{"formula": "Zr6IrIn2", "sg": "P-62m", "xc": "r2SCAN", "atomic volume [Å³ per atom]": 22.2}